trigonal LaO3Y (#156) / GW (G₀W₀@PBE) / calculated energy band gap 5.91 eV
rhombohedral N3Na (#166), at 1.5 GPa / PET-OMAD-S (machine-learned potential) / volume 13.8 Å^3/atom
cubic TeZn (#216) / PBEsol / electron effective mass m* 0.08 m_0; vs measured: electron mass = 0.122 m_e (cubic)
tetragonal C2La, (001) biaxial strain, ε = -1% / rev-vdW-DF2 / average DOS within approximately ±0.2 eV of the Fermi level 0.333 states/eV per atom / average band velocity magnitude at EF 7.361 10⁵ m/s